Crystal & Symmetry & Case & Functional & Remark & Surface energy [J/m2] \\
\hline
Y2OS2 & P21/c & (001) surface, 13.4 Å film & PBEsol & - & 0.87 \\
SnCdAsSb (010) & Cc & 13.4 Å film & HSE06 & doubtful: it includes the strain energy of another functional's geometry & 0.46 \\
CsIF (101) & I4/mmm & 8.5 Å film & r²SCAN+D3(BJ) & doubtful: it includes the strain energy of another functional's geometry & 0.21 \\
ZrY$_5$Sb$_6$ (010) & C2/m & 6.4 Å film & r2SCAN & - & 1.18 \\
RhIr$_4$ (110) & I4/m & 4.3 Å film & r2SCAN & - & 3.41 \\
AgF$_2$ (010) & Pbcn & 10.6 Å film & AM05 & doubtful: it includes the strain energy of another functional's geometry & 0.75 \\
CdCa$_2$Sb$_2$ (001) & Pnma & 8.7 Å film & PBEsol & - & 0.61 \\
CoIn8 & P-62m & (10-10) surface, 13.5 Å film & HSE06 & doubtful: it includes the strain energy of another functional's geometry & 0.49 \\
Zn$_3$CdMgTe$_5$ (010) & Cm & 4.4 Å film & PET-OMAD-S (machine-learned potential) & - & 0.26 \\
BaSr2CrF8 & P-1 & (110) surface, 10.6 Å film & r2SCAN & - & 0.36 \\
PtIr$_3$ (100) & I4/mmm & 3.8 Å film & r²SCAN+SOC & doubtful: it includes the strain energy of another functional's geometry & 2.70 \\
Ta4Pt & I4/m & (100) surface, 7.1 Å film & r2SCAN & - & 2.60 \\
Ru$_3$V (10-10) & P6$_3$/mmc & 14.0 Å film & r2SCAN & - & 2.54 \\
SnNbTi$_2$ (001) & Cmcm & 7.1 Å film & PBEsol & - & 1.94 \\
PdMgCa (001) & Pnma & 12.6 Å film & PBEsol & - & 0.95 \\
BaI$_4$ (010) & P-1 & 15.7 Å film & r2SCAN & - & 0.18 \\
Zn$_2$Ag$_8$Sc (110) & C2/m & 11.9 Å film & HSE06 & doubtful: it includes the strain energy of another functional's geometry & 1.14 \\
ZrHf$_2$C$_3$ (100) & I4/mmm & 9.8 Å film & r2SCAN & - & 3.68 \\
Y7Pd2Se2 & Imm2 & (010) surface, 7.6 Å film & HSE06 & doubtful: it includes the strain energy of another functional's geometry & 1.40 \\
In$_2$AuBaGe (100) & I4mm & 9.3 Å film & PET-OMAD-S (machine-learned potential) & - & 0.66 \\
Al$_2$CoY (001) & Cmcm & 3.5 Å film & HSE06 & doubtful: it includes the strain energy of another functional's geometry & 1.75 \\
La3Zn2Al & P4/mmm & (110) surface, 10.4 Å film & PBEsol & - & 0.87 \\
Cr$_2$Sr$_3$O$_8$ (100) & C2 & 8.6 Å film & PBEsol & - & 0.63 \\
VTiNb$_2$O$_8$ (010) & Cmmm & 10.0 Å film & r²SCAN+D3(BJ)-ATM & doubtful: it includes the strain energy of another functional's geometry & 0.72 \\